Computed values

Within r2SCAN, In_Cu at the (112)[1-10] symmetric tilt grain boundary in θ-CuAl2 (site of lowest segregation energy, one solute atom per 0.83 nm²) is found to have a shortest In-Cu distance from the solute of 2.56 Å, a shortest In-Al distance from the solute of 2.63 Å, a Bader charge of the In solute of -0.68 e and a Voronoi volume of the In solute of 16.7 Å³.